stack of α-In2Se3 (fourfold side down), α-In2Se3 (fourfold side down) and α-In2Se3 (fourfold side up) (bottom to top) in AbBcA BcCaB CbAaC stacking, stacking sequence read from the bottom up, capital letters denote anions by r²SCAN+rVV10 (remark: not checked against measurements; rough, as the gap is nearly or fully closed) => computed band-gap energy 0.07 eV
monoclinic (P21/c) ZrO2 with Gd on 6.25% of the cation sites and compensating vacancies on 1.56% of the O sites, clamped to the polar phase's (001) plane at -2% biaxial strain, in its own lowest orientation, one quasi-random Zr30Gd2O63 cell by r²SCAN+rVV10 (remark: not checked against measurements; 4f levels left out) => computed band-gap energy (counting any defect levels) 4.13 eV
antipolar Pbca phase of ZrO2 with Mg substituted on 6.25% of the cation sites and 3.12% of the O sites vacant for charge compensation, fully relaxed Zr30Mg2O62 supercell, one special quasi-random structure by r²SCAN+rVV10 (remark: not checked against measurements) => computed band-gap energy (counting any defect levels) 4.15 eV
polar Pca2₁ phase of ZrO2 with 9.38 cat.% Co and compensating vacancies on 4.69% of O sites, fully relaxed Zr29Co3O61 supercell, one special quasi-random structure by HSE06 (remark: not checked against measurements) => computed band-gap energy (counting any defect levels) 4.27 eV
halite-type Al0.83Sc0.17N with gallium replacing 33.3% of the host cations, fully relaxed Al24Ga16Sc8N48 supercell, one special quasi-random structure by PBEsol (remark: the same calculation in HSE06 missed its lab check) => computed band-gap energy (counting any defect levels) 2.33 eV
anatase TiO2:Gd (2 Gd replacing Ti, 1 O vacancy, 16-formula-unit cell), energetically preferred among sampled configurations, mechanically free, P1 structure by DD-PBE0 on r²SCAN+rVV10 geometries (remark: not checked against measurements; the anatase cell is probably only metastable; 4f levels left out) => computed band-gap energy 3.75 eV
planar layered-hexagonal AlN, constrained flat, pinned to the wurtzite polymorph's (0001) surface mesh, biaxial in-plane strain of +3% by LDA (remark: the same calculation in HSE06 missed its lab check) => computed band-gap energy 3.76 eV
(Al, Ta):Hf0.5Zr0.5O2, antipolar orthorhombic Pbca, Al/(all cations) = 12.5%, Ta/(all cations) = 12.5%, fully relaxed Hf12Zr12Al4Ta4O64 supercell, one special quasi-random structure by HSE06 on r²SCAN+rVV10 geometries (remark: not checked against measurements) => computed band-gap energy (counting any defect levels) 5.02 eV
wurtzite-structure ZnO with 4.17% cation-site occupancy by indium and 2.08% charge-compensating metal-site vacancies, fully relaxed Zn45In2O48 supercell, one special quasi-random structure by r²SCAN+rVV10 (remark: the same calculation in HSE06 missed its lab check) => computed band-gap energy (counting any defect levels) 0.94 eV
monoclinic ZrO2, space group P21/c, with Y on 12.5% and Mo on 6.25% of cation sites, fully relaxed Zr26Y4Mo2O64 supercell, one special quasi-random structure by r²SCAN+rVV10 (remark: not checked against measurements) => computed band-gap energy (counting any defect levels) 2.12 eV
P42/nmc-phase Hf0.5Zr0.5O2 whose cation sites are 6.25% Lu and whose O sites are 1.56% vacant, the vacancies compensating the dopant, epitaxial constraint: polar phase (001), biaxial strain 0%, orientation of lowest energy for this phase, 1 SQS, Hf15Zr15Lu2O63 by HSE06 on r²SCAN+rVV10 geometries (remark: not checked against measurements; the tetragonal cell is distorted, and is tetragonal only on average) => computed band-gap energy (counting any defect levels) 5.76 eV
polar Pca2₁ phase of ZrO2 with 9.38 cat.% Mg and compensating vacancies on 4.69% of O sites, fully relaxed, one Zr29Mg3O61 SQS, uniform shift-across (SA) switching path through Pbcm, O passing through the cation planes by HSE06 on r²SCAN+rVV10 geometries (remark: a more distorted form of the stress-free polar phase is lower) => computed band-gap energy (at the transition state) 4.66 eV
vacancy-compensated Nd-doped HfO2 (monoclinic, P21/c) with 18.8% Nd on cation sites and 4.69% vacancies on O sites, fully relaxed Hf26Nd6O61 supercell, one special quasi-random structure by LDA (remark: not checked against measurements; 4f levels left out) => computed band-gap energy (counting any defect levels) 3.93 eV
scandium-doped wurtzite AlN (41.7% of cation sites), (0001)-oriented film at -3% biaxial strain, single Al28Sc20N48 special quasirandom structure, lowest unconstrained polarization-switching path found for 48 formula units by HSE06 on r²SCAN+rVV10 geometries => computed band-gap energy (at the transition state) 4.39 eV
polar Pca2₁ phase of ZrO2 with 6.25 cat.% Y and compensating vacancies on 1.56% of O sites, fully relaxed, one Zr30Y2O63 SQS, uniform shift-across (SA) switching path through Pbcm, O passing through the cation planes by HSE06 on r²SCAN+rVV10 geometries => computed band-gap energy (at the transition state) 4.65 eV
La,Al-codoped polar orthorhombic (Pca2_1) Hf0.5Zr0.5O2 with La on 6.25% and Al on 6.25% of the cation sites and compensating vacancies on 3.12% of the O sites, fully relaxed Hf14Zr14La2Al2O62 supercell, one special quasi-random structure by r²SCAN+rVV10 (remark: not checked against measurements; the polar phase is strongly distorted) => computed band-gap energy (counting any defect levels) 4.03 eV
stack of α-In2Se3-type In2S3 (fourfold side up), α-In2Se3-type In2S3 (fourfold side down) and α-In2Se3-type In2S3 (fourfold side down) (bottom to top) in AcBbA BaAcB AbBcA stacking, stacking sequence read from the bottom up, capital letters denote anions by HSE06 on r²SCAN+rVV10 geometries (remark: not checked against measurements; rough, as the gap is nearly or fully closed) => computed band-gap energy 0.12 eV
P42/nmc-phase Hf0.5Zr0.5O2 whose cation sites are 6.25% Gd and whose O sites are 1.56% vacant, the vacancies compensating the dopant, epitaxial constraint: polar phase (111), biaxial strain +3%, orientation of lowest energy for this phase, 1 SQS, Hf15Zr15Gd2O63 by HSE06 on r²SCAN+rVV10 geometries (remark: not checked against measurements; the tetragonal cell is distorted, and is tetragonal only on average; 4f levels left out) => computed band-gap energy (counting any defect levels) 5.47 eV
layered hexagonal (held flat) AlN with Zn on 2.08% of the cation sites and O on 2.08% of the anion sites, stress-free, one quasi-random Al47ZnN47O cell by HSE06 on r²SCAN+rVV10 geometries (remark: this method missed its lab check) => computed band-gap energy (counting any defect levels) 4.66 eV
halite-type GaN with dysprosium replacing 33.3% of the host cations, fully relaxed Ga32Dy16N48 supercell, one special quasi-random structure by LDA (remark: the same calculation in HSE06 missed its lab check; 4f levels left out) => computed band-gap energy (counting any defect levels) 1.41 eV
r-TiO2 (rutile phase), (001)-oriented film under +2% biaxial strain, space group I-4 by DD-PBE0 on r²SCAN+rVV10 geometries (remark: not checked against measurements; its symmetry isn't settled) => computed band-gap energy 3.15 eV
polar Pca2₁ phase of ZrO2 with 6.25 cat.% Al and compensating vacancies on 1.56% of O sites, (001) thin film, in-plane biaxial strain +2%, one Zr30Al2O63 quasirandom supercell, homogeneous ferroelectric switching along the Pbcm path in which O²⁻ penetrates the cation planes by HSE06 on r²SCAN+rVV10 geometries (remark: the polar phase is strongly distorted) => computed band-gap energy (at the transition state) 4.63 eV
polar orthorhombic (Pca21) ZrO2 with Lu on 6.25% of the cation sites and Nb on 6.25% of the cation sites, stress-free, one quasi-random Zr28Lu2Nb2O64 cell, uniform polarization reversal through the tetragonal structure by HSE06 on r²SCAN+rVV10 geometries => computed band-gap energy (at the transition state) 4.85 eV
rutile TiO2, (100) film clamped to the lattice of RhO2, space group Pnn2 by r²SCAN+rVV10 (remark: not checked against measurements) => computed band-gap energy 2.37 eV
P42/nmc-phase Hf0.5Zr0.5O2 whose cation sites are 3.12% Cd and whose O sites are 1.56% vacant, the vacancies compensating the dopant, fully relaxed Zr16Hf15CdO63 supercell, one special quasi-random structure by PBEsol (remark: not checked against measurements) => computed band-gap energy (counting any defect levels) 3.61 eV
zinc blende GaN doped with 25% Sc on the cation sites, fully relaxed Ga36Sc12N48 supercell, one special quasi-random structure by HSE06 on r²SCAN+rVV10 geometries (remark: this method missed its lab check) => computed band-gap energy (counting any defect levels) 3.62 eV
HfO2 in the tetragonal P42/nmc phase with 6.25% lutetium and 6.25% tantalum substitution on the cation sublattice, fully relaxed Hf28Lu2Ta2O64 supercell, one special quasi-random structure by HSE06 on r²SCAN+rVV10 geometries (remark: not checked against measurements; the tetragonal cell is distorted, and is tetragonal only on average) => computed band-gap energy (counting any defect levels) 5.54 eV
Al0.67Sc0.33N, layered hexagonal, buckling suppressed by constraint, Lu dopant on 12.5% of cation sites, fully relaxed Al26Sc16Lu6N48 supercell, one special quasi-random structure by HSE06 on r²SCAN+rVV10 geometries (remark: this method missed its lab check) => computed band-gap energy (counting any defect levels) 2.27 eV
monoclinic HfO2, space group P21/c, with La on 6.25% and Ta on 6.25% of cation sites, fully relaxed Hf28La2Ta2O64 supercell, one special quasi-random structure by HSE06 (remark: not checked against measurements) => computed band-gap energy (counting any defect levels) 5.24 eV
polar Pca2₁ phase of HfO2 with 12.5 cat.% Sm and compensating vacancies on 3.12% of O sites, fully relaxed, one Hf28Sm4O62 SQS, uniform shift-across (SA) switching path through Pbcm, O passing through the cation planes by HSE06 on r²SCAN+rVV10 geometries (remark: 4f levels left out) => computed band-gap energy (at the transition state) 4.81 eV
antipolar Pbca phase of ZrO2 with Ca substituted on 3.12% of the cation sites and 1.56% of the O sites vacant for charge compensation, epitaxial constraint: polar phase (001), biaxial strain -3%, orientation of lowest energy for this phase, 1 SQS, Zr31CaO63 by HSE06 on r²SCAN+rVV10 geometries (remark: not checked against measurements) => computed band-gap energy (counting any defect levels) 5.24 eV
w-Al0.83Sc0.17N with mutually compensating cation and nitrogen vacancies (4.17% and 4.17% of the respective sublattices), fully relaxed Al38Sc8N46 supercell, one special quasi-random structure by HSE06 (remark: this method missed its lab check) => computed band-gap energy (counting any defect levels) 2.00 eV